First-principles data

Compound; Case; Theory; Remark; Activation barrier with respect to the separately adsorbed reactants [eV]
reaction MoCl5* + Al* → MoCl4* + AlCl* on Mo(110) precovered with 14.3 Al per nm²; 1.12 nm² cell; optB88-vdW//rev-vdW-DF2; "the same calculation in rev-vdW-DF2 missed its lab check on clean surfaces' barriers; it may split as it lands; a lower path, on which other bonds change too, may exist"; 0.72
reaction Ir(MeCp)(chd)* + O* → Ir(cyclo[C(CH2)CHCHCHCH])(chd)* + OH* on Ir(211) precovered with 7.7 O per nm²; 1.82 nm² cell, chd: 1,3-cyclohexadiene; optB88-vdW//rev-vdW-DF2; "the same calculation in rev-vdW-DF2 missed its lab check on clean surfaces' barriers; an adsorbate's ring lies on the surface, and has nearly left its metal; an adsorbed state may be short-lived; the barrier may be too low, as DFT didn't follow the whole path"; 0.72
N2H4 + Cl → NH2NH + HCl reaction with all species adsorbed on Rh(100); -; RPBE//rev-vdW-DF2; "only an estimate, as no saddle converged; a reactant or product has no intact minimum"; 1.45